amorphous indium gallium oxide with an atomic In:Ga ratio of 3:1, In atom (bonded to 4 O; 3.46 Å from the defect) at an O vacancy (charge +2; the missing O was bonded to 2 In and 1 Ga; nearest metals In at 2.1 Å, Ga at 2.4 Å, In at 2.8 Å, In at 3.1 Å and In at 3.5 Å) by HSE06 on r²SCAN geometries (remark: such values missed their lab check, which had only other elements; a learned potential made the glass; includes a lasting rearrangement of the glass) -> C_Q (e²qQ/h) of ¹¹⁵In -196 MHz